Computed values

| crystal | symmetry | method | compression modulus [GPa] |
|---|---|---|---|
| La4SbP2Te | P2/m | HSE06 | 68 |